Calculated properties

Formula; Space group; Functional; Remark; Bulk ballistic G/A along [10-1] (T = 300 K) [×10¹⁵ S/m²]
wolfram (W); Im-3m, cubic; PBEsol on rescaled r2SCAN geometries; not checked against measurements; 0.907